Calculated properties

PBEsol on HSE06 geometries run on wurtzite aluminum nitride (space group P6₃mc, #186), Zn–Ga complex (Zn_Al–Ga_Al), charge 0, spin 1/2, about Cs symmetry, nucleus: Zn with 4 N at 1.96 to 2.21 Å, part of the defect, 2.21 Å from the atom with the most spin (remark: the isotropic part lacks core polarization) finished: isotropic ⁶⁷Zn hyperfine coupling a = -15.0 MHz, axial ⁶⁷Zn hyperfine coupling b (A∥ = a + 2b) = 8.27 MHz
r2SCAN on HSE06 geometries run on wurtzite zinc oxide (space group P6₃mc, #186), vacancy–Ag complex (V_Zn–Ag_Zn), charge 0, spin 1/2, about Cs symmetry, nucleus: Zn with 4 O at 1.94 to 2.01 Å, 2.01 Å from the atom with the most spin, mean of 2 alike (remark: the isotropic part lacks core polarization) finished: isotropic ⁶⁷Zn hyperfine coupling a = -17.1 MHz, axial ⁶⁷Zn hyperfine coupling b (A∥ = a + 2b) = -1.63 MHz